When Ni adatom on free-standing monolayer 2H-WSe2 is calculated with rev-vdW-DF2 (remark: not checked against measurements), the E^f[D^0] with fcc Ni as the Ni reservoir is 2.08 eV.

We ran HSE06 on CH3 substituting for S in freestanding monolayer 2H-MoS2 (remark: the same atoms are lower as another defect; a lower bound, as the guest's own compounds aren't counted; not checked against measurements) and found that its zero-charge formation energy under molybdenum-rich conditions, with carbon from graphite and hydrogen from H2 gas is 1.54 eV and its zero-charge formation energy under sulfur-rich conditions, with carbon from graphite and hydrogen from H2 gas is 3.00 eV.

When Cl on S's site beside a vacancy of S in the same plane in free-standing monolayer 2H-WS2 is calculated with r2SCAN+rVV10 (remark: not checked against measurements), the formation energy of the neutral defect, referenced to Cl2 gas and α-S is 4.05 eV.